{"compound": "ordered AlP0.5Sb0.5 (11-20) surface", "space_group": "No. 160", "system": "t_film = 12.4 Å", "method": "DFT (PBE)", "electron affinity [eV]": 4.23}
{"compound": "Mg3SSe2 (10-10) surface", "space_group": "No. 164", "system": "t_film = 13.1 Å", "method": "DFT-LDA", "electron affinity [eV]": 4.01}
{"compound": "Ga3InAl2Sb6", "space_group": "No. 8", "method": "r2SCAN meta-GGA", "energy of formation [eV/atom]": -0.24}
{"compound": "Pd6GeSi2", "space_group": "P31m", "method": "TPSS", "density of states within about 0.4 eV of the Fermi level [states/eV per atom]": 0.213}
{"compound": "Hf2ZrS4Te2", "space_group": "C2/m", "method": "r2SCAN+D3(BJ)", "energy of formation [eV/atom]": -1.58}
{"compound": "CrWSi4 (1 0 0) surface", "space_group": "No. 65", "system": "t_film = 9.0 Å", "method": "DFT (PBE)", "remark": "doubtful", "density of states within about 0.2 eV of the Fermi level [states/eV per atom]": 0.646}
{"compound": "Ga5AlAs4Sb2", "space_group": "No. 1", "method": "DFT (PBE)", "shear modulus (Hill average) [GPa]": 35.32, "Young's modulus (Hill average) [GPa]": 87.15, "highest zone-centre vibration of the computed cell [cm⁻¹]": 331.7, "energy of mixing from Al3As2Sb and Ga3As2Sb in the Imm2 structure [meV/atom]": 0.343, "Poisson's ratio (Hill average)": 0.234, "Vickers hardness (empirical estimate) [GPa]": 5.334}
{"compound": "ZnHg2Te3", "space_group": "No. 8", "system": "Cd_Zn, 1/5 substitution", "method": "DFT (PBE)", "lattice constant a [Å]": 7.998, "lattice constant b [Å]": 13.84, "lattice constant c [Å]": 4.599, "mean distance from the doped site to its 4 nearest neighbours [Å]": 2.860, "change in volume per atom [%]": 1.378}
{"compound": "SrPd2BiP", "space_group": "I4mm", "method": "DFT (PBEsol)", "computed band gap [eV]": 0.00}
{"compound": "InYSSe2", "space_group": "No. 160", "system": "freestanding sheet, thickness 1 layer", "method": "HSE06@PBE", "computed band gap [eV]": 2.35}
{"compound": "NbMnP2 (10-10) surface", "space_group": "No. 164", "system": "t_film = 5.7 Å", "method": "DFT (PBE)", "mean distance to the nearest neighbour [Å]": 2.393, "distance between the film's outermost nuclei [Å]": 5.042, "shortest distance between two atoms [Å]": 2.369}
{"compound": "Co3B (0 0 1) surface", "space_group": "No. 62", "system": "t_film = 4.3 Å", "method": "DFT (PBEsol)", "density of states within about 0.2 eV of the Fermi level [states/eV per atom]": 1.115, "spin polarisation near the Fermi level [%]": -58.14, "largest spin moment on one atom [μB]": 1.530}